Task: estimate the DFT (PBE) result for CdZnO2 (R3m) (-1% biaxial strain in the (0001) plane).
Answer: min. optical phonon freq. at Γ (imag. as negative) 62.08 cm-1

Task: estimate the DFT (r2SCAN) result for RuIr (P4/mmm).
Answer: DOS near E<sub>F</sub> (about ±0.2 eV) 0.842 states/eV per atom and mean carrier speed at the Fermi energy 7.244 10⁵ m/s